Relaxed structures from a DFT study of an ordered monolayer of the carboxylic acid C3H6O2 (R-COOH → RCOO* + H*, R = ethyl, H* on a surface anion) on bare Cu2O(111)

They can include metastable forms, forms that only their symmetry keeps from distorting, and reference structures, such as a clean host or a free molecule. Many lattices were held, and may come from another functional. Learned potentials proposed many of the starting structures, and made any amorphous part.

A slab (9 C, 32 Cu, 18 H and 22 O atoms), relaxed in rev-vdW-DF2 with the first 24 atoms held:
81
Lattice="0 10.3618 0 -5.9824 0 0 0 0 30" pbc="T T F"
O -2.482 1.739 1
O -5.474 6.92 1
Cu -1.04 2.603 1.627
Cu -4.031 7.784 1.627
Cu -2.604 0.077 1.687
Cu -3.858 2.662 1.716
Cu -5.595 5.258 1.687
Cu -0.867 7.843 1.716
O -5.477 3.472 2.111
O -2.486 8.653 2.111
Cu -2.011 4.684 2.224
Cu -5.002 9.865 2.224
O -0.15 0.395 3.472
O -3.141 5.576 3.472
Cu -5.933 3.676 3.914
Cu -2.941 8.857 3.914
Cu -4.649 1.229 4.211
Cu -1.657 1.218 4.158
Cu -4.649 6.399 4.158
Cu -1.658 6.41 4.211
Cu -3.211 3.872 4.253
Cu -0.219 9.053 4.253
O -3.14 2.11 4.836
O -0.149 7.291 4.836
O -3.259 9.075 5.746
O -0.245 3.803 5.761
Cu -4.75 4.7 6.49
Cu -1.709 4.711 6.475
Cu -0.248 2.112 6.567
Cu -3.207 7.424 6.639
Cu -3.262 2.07 6.688
Cu -0.208 7.343 6.68
Cu -4.709 9.828 6.669
Cu -1.831 9.869 6.671
O -3.225 5.608 7.088
O -0.261 0.363 7.247
O -3.373 2.036 8.523
O -0.25 7.438 8.498
Cu -3.303 0.066 8.794
Cu -0.325 5.633 8.832
Cu -4.439 8.156 8.835
Cu -4.896 3.027 8.907
Cu -1.852 3.02 8.881
Cu -3.27 5.8 8.922
Cu -1.955 8.318 8.883
Cu -0.558 0.28 9.061
O -0.402 3.941 9.529
O -3.778 0.076 10.768
O -3.357 5.865 10.758
O -0.78 0.248 10.892
O -4.462 7.837 10.91
O -1.687 8.527 10.918
H -0.348 3.973 10.968
H -4.221 0.896 11.134
H -4.215 9.607 11.08
C -3.905 6.814 11.422
O -4.649 2.438 11.534
C -1.32 9.595 11.48
O -0.283 3.922 12.034
C -5.374 3.012 12.365
C -3.912 6.63 12.926
H -3.129 4.596 12.985
C -1.513 9.741 12.978
H -1.894 5.834 13.143
H -4.948 6.353 13.193
H -2.575 9.53 13.185
H -1.324 0.428 13.251
C -2.924 5.581 13.428
H -3.73 7.613 13.388
H -0.804 7.75 13.484
H -5.544 9.014 13.617
H -4.379 0.771 13.761
C -0.626 8.792 13.783
H -3.226 2.109 13.911
C -5.305 2.736 13.851
C -4.213 1.748 14.238
H -0.322 2.381 14.161
H -5.173 3.708 14.358
H -2.976 5.498 14.526
H -0.832 8.888 14.861
H -4.189 1.599 15.328
